First-principles data

* AlCu$_2$In$_5$P$_4$S$_4$ (I$\bar{4}$2m): HSE calculated min. direct gap 1.419 eV
* C6H16O14 (P-1): HSE06+D3 calculated min. direct gap 7.155 eV
* C$_{20}$H$_{13}$Br$_2$As (P$\bar{1}$): CAM-B3LYP calculated min. direct gap 6.755 eV
* LuTe$_2$Tl (P6$_3$/mmc): HSE calculated min. direct gap 2.420 eV, isotropic shear modulus μ (Hill approximation) 19.35 GPa, isotropic Young's modulus in the Voigt–Reuss–Hill (VRH) scheme 48.50 GPa, elastic stiffness c11 56.75 GPa, elastic stiffness c12 19.39 GPa, elastic stiffness c13 20.67 GPa